DFT results

1. NaAgLiSb in P63mc: PET-OMat-S (machine-learned potential) volume per atom 22.5 Å3/atom
2. Ba2NiSbO6 in Fm-3m: PET-OMat-S (machine-learned potential) volume per atom 14.1 Å3/atom
3. Ga5N4P in R3m: rMS-RPBEl volume per atom 13.2 Å3/atom
4. KRbIn2As2O in Cm: SOGGA volume per atom 26.0 Å3/atom